crystal & space group & system & method & wavenumber of the lowest-lying optical phonon at the Brillouin zone centre (negative if imaginary) [cm⁻¹] \\
\hline
ScZrRuFe & F-43m & -2.25% biaxial strain in the (001) plane & HSE06 & 205.6 \\
rhombohedral Sb & R-3m & +1% biaxial strain in the (11-20) plane & r2SCAN & 113.5 \\